Calculated properties

rigid-ion Morse (force field) run on tetragonal O₆SnSr₂Zr [I4/m] finished: min. optical phonon freq. at Γ (imag. as negative) = -45.20 1/cm
GFN1-xTB (tight binding) run on 2H-WSe2 [P63/mmc], +2% biaxial strain in the (0001) plane finished: min. optical phonon freq. at Γ (imag. as negative) = 21.16 1/cm
PET-MAD-S 1.6 (machine-learned potential) run on trigonal N₆Nb₃Ta₂Ti [P3m1] finished: min. optical phonon freq. at Γ (imag. as negative) = 73.56 1/cm
GFN1-xTB (tight binding) run on In2PAs [P3m1] finished: min. optical phonon freq. at Γ (imag. as negative) = 30.84 1/cm